Calculated properties

Task: estimate the r²SCAN result for an O atom (bonded to 1 In, 1 Ga and 1 Zn; 2.22 Å from the defect) at interstitial H (charge +1; as a hydroxyl; nearest metals Zn at 2.5 Å, In at 2.7 Å, Zn at 2.7 Å, In at 2.8 Å and Zn at 2.8 Å) in amorphous mixed oxide of indium, gallium and zinc in the atomic proportions 3:1:1 (remark: such values missed their lab check; a learned potential made the glass).
Answer: quadrupole coupling C_Q of ¹⁷O 4.71 MHz and field-gradient asymmetry η 0.85